Ta<sub>2</sub>O<sub>5</sub> in non-crystalline form, reaction Ta-O + H2O → Ta-OH + H-O of one molecule with one Ta-O bond, reactant state with the molecule at one representative scissile bond (2.05 Å), target Ta centre bound to 6 O, leaving-group O bound to 3 Ta at 108° and 124° to the scissile bond; r2SCAN+rVV10 (remark: a learned potential made the glass; other bonds change too); Bader effective charge of the Ta being attacked 2.94 e; q<sub>Bader</sub>(leaving O) -1.25 e; AIM charge on the oxygen atom from the reactant molecule -1.30 e; Bader charge of the transferred hydrogen 0.67 e